Computed values

diamond cubic Si (space group No. 227), Se-F pair (Se_Si–F_i), charge +1, atom: Se with 6 Si at 2.40 to 3.04 Å and 1 F at 2.49 Å, part of the defect
functional: r²SCAN ΔSCF
remark: such values missed their lab check, which had only other elements; one k-point can split like atoms by about 0.3 eV; less sure, as charge may have moved towards the hole
core-level Se 3d binding-energy shift (relative to Se on Si's site at charge 0): 0.08 eV
final-state (screening) part of the Se 3d shift (relative to Se on Si's site at charge 0): 0.16 eV

2H-WSe2 (space group No. 194), selenium divacancy (Va_Se–Va_Se), 2H polytype, at the measured lattice, charge 0, atom: Se with 3 W at 2.51 to 2.56 Å, 3.2 Å from the defect
functional: PBEsol ΔSCF on r²SCAN geometries
remark: such values missed their lab check, which had only other elements
core-level Se 3d binding-energy shift (relative to the perfect crystal): 0.07 eV